DFT results

| crystal | space group | case | method | remark | net magnetic moment μ [μB/atom] |
|---|---|---|---|---|---|
| Ni₂Co₃Ir(112̄0) surface | P3m1 | 5.1-Å-thick slab | HSE | doubtful: the run may have ended in a false, metastable or unconverged electronic or spin state | 1.5 |
| CuSrO₆I(112̄0) surface | P312 | 5.1-Å-thick slab | GGA-PBEsol | - | 0.0 |
| FeMnGe(010) surface | Pmmn | 9.4-Å-thick slab | r²SCAN | - | 2.0 |
| Ru₂NdCP | Cmcm | - | TASK | - | 0.7 |
| NiPd7Cu2Ag2 | P1 | - | r²SCAN | - | 0.2 |
| MoCo₅Si₄ | P4/mmm | - | BEEF-vdW | - | 0.3 |
| VSn2 | P6222 | - | GGA-PBEsol | - | 0.1 |
| VMoRu | P4/nmm | (100) surface, 4.5 Å film | r²SCAN | doubtful | 0.6 |
| Cu₅AgCo(112̄0) surface | R3m | 6.5-Å-thick slab | GGA-PBEsol | - | 0.2 |
| LaCo2AsN | Cmcm | - | GGA-PBEsol | - | 0.3 |
| FePtO₂(112̄0) surface | R3̄m | 8.3-Å-thick slab | HSE | - | 1.2 |
| CoBaTe₂O₈(100) surface | C2/m | 4.2-Å-thick slab | r²SCAN+rVV10 | - | 0.1 |